formula & system & method & remark & result \\
\hline
SiF$_{2}$ adsorbed on Mo(110) with an Si precoverage of 14.3 nm⁻² & A = 1.12 nm² & r2SCAN+rVV10//rev-vdW-DF2 & the same calculation in rev-vdW-DF2 missed its lab check on clean surfaces & adsorption energy (negative if bound) -2.12 eV; change in adsorption energy from the clean surface (positive if weaker) 0.77 eV \\
polar orthorhombic (Pca21) HfO$_{2}$ with Ce on 6.25% of the cation sites & (111) film, -2% biaxial strain, Hf$_{30}$Ce$_{2}$O$_{64}$ SQS cell, homogeneous polarization switching with polar and spacer layers interchanged & LDA & not checked against measurements & switching barrier 48.7 meV per formula unit; energy of the reversed state relative to the start, with the dopants left in place 0.0 meV per formula unit; spontaneous polarization (half the charge switched along c) 56.7 μC/cm² \\
(101)-oriented α-cristobalite SiO$_{2}$ with a single-silanol surface concentration of 4.9 × 10¹⁴ cm⁻² & surface O atom (bonded to Si, and to Mo of the adsorbate; 0.3 Å below the adsorbate-free surface's top heavy atom) beside the adsorbed product of the step O-MoCl4* + MeOH → O-MoCl3(OMe)* + HCl (earlier: MoCl5 binds at O-H and loses Cl as HCl), surface coverage 0.61 nm⁻² & PBEsol ΔSCF on r2SCAN+rVV10 geometries & its lab check passed, but had no case like this; the product may have lower forms & core-level O 1s binding energy (from the vacuum level of the adsorbate-free surface, calibrated to one measured line) 537.38 eV; core-level O 1s binding-energy shift (relative to the substrate's own line) -0.56 eV \\
atomic H on mono-F-terminated Si(111) & coverage of 0.87 nm⁻² & r2SCAN+rVV10 & not checked against measurements; an idealized termination; a bond of the surface opens & adsorption energy (negative if bound) -1.00 eV; adsorption energy (against half a free H2 molecule) 1.33 eV \\